| Crystal | Space group | System | Theory | Remark | Result |
|---|---|---|---|---|---|
| elementary step Al(N(CH₃)₂)(Cp)* → Al(Cp)* + N(CH₃)₂* on the Al/Ir termination of IrAl(110) | - | - | rev-vdW-DF2 | this method missed its lab check; the barrier may be far too high, as the path may not begin at the reactant's lowest pose | activation energy from the adsorbed reactant 1.18 eV |
| scission of surface-bound CH₃NH₂ into surface-bound CH₃ and NH₂ on Mo(110) | - | - | r2SCAN+rVV10//rev-vdW-DF2 | not checked against measurements | reaction energy with each species adsorbed separately -1.36 eV |
| La3Sn7 | Cmmm | r2SCAN structure, axes a < c < b | r2SCAN+SOC + Boltzmann transport with a constant mean free path | the same calculation in r2SCAN missed its lab check | 295 K ordinary Hall coeff. (low field, B along a, − for electrons, + for holes) 2.79 ×10⁻¹⁰ m³/C; normal Hall coefficient at 295 K (low field along b, negative for n-type conduction) -6.45 ×10⁻¹⁰ m³/C; RH (ordinary, B → 0, B ∥ c, T = 295 K, negative if electron-like) 11.4 ×10⁻¹⁰ m³/C; low-field ordinary Hall constant at 295 K, averaged over field directions (positive if hole-like) 2.59 ×10⁻¹⁰ m³/C |
| an isolated pair of neutral Fe and Lu atoms | - | lowest electronic state found, head-on collision, by centre-of-mass energy | scalar-relativistic PBE0 | not checked against measurements | classical turning point at 1 eV 1.770 Å; classical turning point at 3 eV 1.644 Å; classical turning point at 10 eV 1.448 Å; classical turning point at 30 eV 1.255 Å; classical turning point at 100 eV 1.031 Å; classical turning point at 300 eV 0.831 Å |